Calculated properties

[r²SCAN+U] NaLiWCl6 [P-31c, No. 163]: maximum sphere-projected spin moment = 1.28 μ_B
[DFT (r2SCAN)] Sc5CoRh4 [P4/mmm, No. 123]: maximum sphere-projected spin moment = 1.25 μ_B
[r²SCAN+U] Ca2MnVO7 [Cm, No. 8]: maximum sphere-projected spin moment = 1.50 μ_B
[DFT (r2SCAN)] Sc3Ti [P63/mmc, No. 194]: maximum sphere-projected spin moment = 1.39 μ_B
[DFT (r2SCAN)] MnAl4 [Cm, No. 8]: maximum sphere-projected spin moment = 2.25 μ_B
[DFT (r2SCAN)] MnPd6Zn5 [Cmmm, No. 65]: maximum sphere-projected spin moment = 4.13 μ_B
[DFT (r2SCAN)] Li3Cd2IrO6 [C2/m, No. 12]: maximum sphere-projected spin moment = 0.87 μ_B
[r²SCAN+U+rVV10] TlFe2Cl6 [C2, No. 5]: maximum sphere-projected spin moment = 3.86 μ_B, energy of the lowest competing magnetic order relative to the lowest altermagnetic order = -1.1 meV per magnetic atom
[r²SCAN+U] CaFeP4O12 [C2/c, No. 15]: maximum sphere-projected spin moment = 3.47 μ_B, splitting between spin-up and spin-down bands averaged over the top 1 eV of filled states = 0.002 eV, average spin splitting within 1 eV above the conduction band minimum = 0.010 eV, energy of the lowest competing magnetic order relative to the lowest altermagnetic order = 0.0 meV per magnetic atom
[DFT (r2SCAN)] Y2MnNiAl4 [Amm2, No. 38]: maximum sphere-projected spin moment = 3.34 μ_B
[r²SCAN+U] AlTaW2O8 [P2/c, No. 13]: maximum sphere-projected spin moment = 0.89 μ_B, energy of the lowest competing magnetic order relative to the lowest altermagnetic order = -89 meV per magnetic atom
[DFT (r2SCAN)] Mn3FeP4 [Pm, No. 6]: maximum sphere-projected spin moment = 2.35 μ_B